Simulation summary

V3ReB4 [Cm] was studied in PBE, where its net magnetization equals 0.00 μB/atom.

CuBe3S4 [R3m] was studied in r2SCAN+rVV10, where its net magnetization equals 0.00 μB/atom.

Within r2SCAN, KAuHfTe3 [Cmcm] is found to have a net magnetization of 0.00 μB/atom.

Li2CdSi [P2/m] was studied in r2SCAN, where its net magnetization equals 0.00 μB/atom.

ZrGeBr6 [R-3] was studied in HSE06+D3, where its net magnetization equals 0.00 μB/atom.

Li3TeI [R3m] was studied in PBE, where its net magnetization equals 0.00 μB/atom.

Within r2SCAN, ordered NaW1.5Mo1.5S3 [P-6] is found to have a net magnetization of 0.00 μB/atom.

Within r2SCAN+rVV10, NaMnHS [Cc] is found to have a net magnetization of 0.00 μB/atom.

LiBe2BS4 [Pc] was studied in PBE, where its net magnetization equals 0.00 μB/atom.

NbVMn [Imma] was studied in r2SCAN, where its net magnetization equals 0.00 μB/atom.

Within PBE, Li6TmIr2 [P-3m1] (remark: 4f moments left out) is found to have a net magnetization of 0.00 μB/atom.

Within r2SCAN+U, NaLiFe2O4 [P4122] is found to have a net magnetization of 0.00 μB/atom.

Within r2SCAN, KBiP2O7 [P2_1/c] is found to have a net magnetization of 0.00 μB/atom.

Within r2SCAN, MgZn2S3 [Imm2] is found to have a net magnetization of 0.00 μB/atom.

Within r2SCAN, MnP-type ruthenium monophosphide is found to have a net magnetization of 0.00 μB/atom.

Within r2SCAN, Na2MgSi5O12 [C2] is found to have a net magnetization of 0.00 μB/atom.